| Crystal | Symmetry | Method | Remark | Result |
|---|---|---|---|---|
| PrNb3O9 | Pna21 | r2SCAN | 4f moments left out | net magnetic moment μ 0.00 μB/atom |
| K3IrO4 | I4/mmm | r2SCAN | - | calculated bandgap 0.28 eV |